tetragonal ScBa₂BiO₆ (P4/mmm, no. 123), 33% unlike-species pairs, P4/mmm ordering; DFT (LDA); calculated band-gap energy 0.0 eV
tetragonal cadmium diarsenide (CdAs₂) (I4₁22, no. 98), ε_biax = +2% in the (001) plane; DFT (PBEsol); E(ε) − E(0) 3.330 meV/atom; ⟨σ_∥⟩ (tension positive) 1.177 GPa
orthorhombic Al₃NP₂ (C222, no. 21), ε_[100] = +1%, uniaxial; DFT (PBEsol); a 5.144 Å; b 15.12 Å; unit cell dimension c 5.091 Å; mass per unit volume 2.633 g/cm³; average nearest-neighbor distance 2.097 Å; minimum distance from P to its nearest neighbors 2.301 Å
monoclinic ordered Rb₀.₄K₀.₆Cl (C2/m, no. 12), ε_biax = -2% in the (001) plane; SevenNet-0+D3(BJ) (machine-learned potential); mean atomic volume 28 Å³ per atom